Simulation summary

r2SCAN run on ordered Ga0.75Al0.25P0.5Sb0.5 (No. 160), uniaxial [11-20] strain of +1.2% finished: lowest Γ-point phonon frequency excluding acoustic modes (imaginary reported as negative) = 43.03 cm^-1